DFT results

Hf2ZrGeO8 in I-4; HSE06 hybrid DFT; mixing energy relative to Zr3GeO8 and Hf3GeO8 in the I-42m structure -0.982 meV/atom